DFT results

DFT (r2SCAN) gives Zr5Os3O in P63/mcm a magnetic moment of 0.0 μ_B/atom.